[HSE06] YSbO4 in P2/c: magnetic moment per atom = 0.00 μB per atom
[r2SCAN] cubic perovskite RbCaF3: magnetic moment per atom = 0.00 μB per atom